Calculated properties

Formula & Space group & Theory & Result \\
\hline
Li2ZrS3 & C2/m & r2SCAN meta-GGA & mean net atomic charge of Li from Bader analysis 0.91 e; mean net atomic charge of Zr from Bader analysis 2.22 e; mean net atomic charge of S from Bader analysis -1.35 e \\
InIr$_{4}$Sn$_{3}$Y$_{2}$ & No. 115 & r2SCAN meta-GGA & lightness (L*) 76; CIELAB a* -2; CIELAB b* 4; C*$_{ab}$ 4 \\
HfTaC2 & R-3m & r2SCAN meta-GGA & n(Hf 5d) per atom summed over filled states 2.8; n(Ta 5d) per atom summed over filled states 3.6; n(C 2p) per atom summed over filled states 3.4; E$_{F}$-referenced center of mass of the occupied C 2p partial DOS -4.19 eV \\
Cs6PbBr8 & R-3 & r²SCAN+rVV10 & E$_{f}$ -1.84 eV/atom \\